Computed values

CaCoGe [Pnma] / DFT (r2SCAN) / V/N 18 Å^3/atom